Simulation summary

A random O atom in Ga2O3 in the amorphous state (pristine) was studied in LAK with a full core hole on r2SCAN geometries (remark: such values missed their lab check; a learned potential made the glass), where its O K-edge NEXAFS centroid position (528 to 548 eV, broadened by 1 eV, energy axis calibrated on the experimental ZnO peak, mean of 32 absorbing sites) equals 538.93 eV, its spectral centre of mass of the O K-edge absorption (528 to 548 eV, 1 eV smearing, calibrated using the measured peak of ZnO, minimum among 32 sites) equals 538.44 eV, its centroid energy Ec of the O K-edge X-ray absorption spectrum (integration window 528–548 eV, 1 eV broadening, measured ZnO peak as energy calibrant, largest value for 32 sites) equals 539.24 eV, its 1-sigma spread of the intensity-weighted mean energy of the O K-edge absorption over 32 sites equals 0.19 eV, its site-averaged O K-edge XANES centroid for O coordinated by 3 Ga (28 sites, range 528–548 eV, broadening 1 eV, aligned to the experimental ZnO peak) equals 538.93 eV and its site-averaged O K-edge XANES centroid for O coordinated by 4 Ga (4 sites, range 528–548 eV, broadening 1 eV, aligned to the experimental ZnO peak) equals 538.89 eV. Within a collision-limit estimate on PBE0-D3(BJ), the gas-phase reaction Zn(SiMe3)Cl → ZnCl + SiMe3 (remark: not checked against measurements) is found to have a log10 of an upper bound on the high-pressure rate constant in s⁻¹ at 200 °C of -13.4, a log10 of an upper bound on the high-pressure rate constant in s⁻¹ at 300 °C of -7.9 and a log10 of an upper bound on the high-pressure rate constant in s⁻¹ at 400 °C of -4.0. Within RPBE on rescaled PBEsol geometries, the open step along [11-2] on the (111) surface of CoSi2 (fluorite structure, unreconstructed, terrace ending in a whole Si-Co-Si layer, one layer high, from the vicinal (132) surface with terraces 7.5 Å wide, lowest-energy edge termination in PBEsol at midway chemical potentials, whose least coordinated atom is Si with 5 neighbours, with 1 more Si atom per period than the crystal and its terraces would have) (remark: the same calculation in r2SCAN+rVV10 missed its lab check) is found to have a step-edge formation energy per repeat (Δμ at the centre of the window between the elemental limits) of 1219 meV, a step formation energy β per unit length (chemical potentials halfway between the elemental limits) of 184.8 meV/Å, an E_step per period (Co-rich, μ_Co = μ of pure Co) of 1536 meV and an E_step per period (Si-rich, μ_Si = μ of pure Si) of 901 meV. the gas-phase dissociation SiFClBr⁻ → SiFBr + Cl⁻ was studied in ωB97M-V//ωB97X-D3(BJ) (remark: not checked against measurements), where its dissociation energy D_0 equals 2.06 eV.